{"formula": "Mn2K3O8", "sg": "R-3m", "xc": "r2SCAN+U", "⟨q_Bader⟩(K) [e]": 0.89, "⟨q_Bader⟩(Mn) [e]": 2.04, "⟨q_Bader⟩(O) [e]": -0.84}